Task: estimate the PBEsol result for ScTiCoIn (space group P4mm).
Answer: E_form -0.35 eV per atom

Task: estimate the r2SCAN result for MnTiZr6 (space group P-6m2).
Answer: E_form 0.03 eV per atom

Task: estimate the PBEsol result for Ag2TiTe3 (space group Cmc21).
Answer: E_form -0.20 eV per atom

Q: What does r2SCAN give for Y2CN2O2 (space group P-3m1)?
A: The E_form is -2.47 eV per atom.